Calculated properties

According to LDA, the Cu$_{\mathrm{Ni}}$ defect in Ru$_{5}$Ni (R32, #155) (site fraction 1/4) has a density of electronic states g(E) within roughly 0.4 eV on either side of the Fermi level of 0.983 states/eV per atom. According to r²SCAN, the Au$_{\mathrm{Nb}}$ defect in Nb$_{3}$Te$_{4}$ (P6$_{3}$/m, #176) (8.33% Au substitution) has a unit cell dimension a of 10.89 Å, a c-axis lattice parameter of 3.749 Å, an average distance from the dopant site to its 8 nearest neighbors of 3.017 Å and a ΔV/V (per-atom volumes) of 2.189 %.